DFT results

crystal	space group	theory	calculated band-gap energy [eV]
Hf$_{5}$Ru$_{3}$	P4/mmm	HISS	0.00